Computed values

Task: estimate the HSE06 result for oxygen vacancy with incorporated nitrogen near the interface of amorphous SiO$_{2}$ on amorphous InGaZnO$_{4}$, model 2 (z = 2.3 Å into amorphous InGaZnO$_{4}$, with z = 0 at interface 1) (remark: one site in one model; the glass itself may hold the carrier; includes a wider rearrangement of the stack; this method missed its lab check).
Answer: +1/-1 trap level above the valence band edge of amorphous InGaZnO$_{4}$ 2.08 eV